Simulation summary

Formula; Functional; ΔE_seg per defect [eV]; γGB [J m-2]
Σ27(115) copper grain boundary with sulfur replacing the host atom at the crowded site; LDA (Quantum ESPRESSO, on a learned potential's structure); -0.353; 0.536